Computed values

| crystal | symmetry | system | functional | calculated energy band gap [eV] | lab value |
|---|---|---|---|---|---|
| rock-salt lead telluride | Fm-3m, cubic | (110)-oriented surface, thickness t = 13.9 Å | HSE06@PBE | 1.28 | bulk PbTe (Fm-3m): band gap 0.3 eV (approximate) |